{"compound": "Sn3Si3Ge10", "space_group": "Imm2", "method": "GFN1-xTB (tight binding)", "energy relative to the composition-weighted average of Sn3Ge5 and Si3Ge5 in their Amm2 forms [meV/atom]": 7.338}